First-principles data

- orthorhombic InHClF (space group No. 47): PET-MAD-S 1.6 (machine-learned potential) mixing enthalpy with respect to P4/mmm InHF$_{2}$ and P4/mmm InHCl$_{2}$ -3.046 meV per atom